First-principles data

## PtNi2Ge4 (R-3m)
DFT-HSE06 results
elastic modulus C33: 286.9 GPa
elastic modulus C44: 59.64 GPa
Poisson's ratio from the Hill-averaged bulk and shear moduli: 0.334
isotropic aggregate V_P: 4.761 km s⁻¹
transverse elastic wave velocity in the polycrystal: 2.378 km s⁻¹
Debye characteristic temperature from elastic data: 320.9 K

## NiWO4 (P2/c), -3% biaxial strain in the (100) plane
PBEsol+DMFT results
remark: not the ground state
long-time d-shell moment in the paramagnet (maximum over sites): 1.839 Bohr magnetons
maximum equal-time d-shell moment: 1.888 Bohr magnetons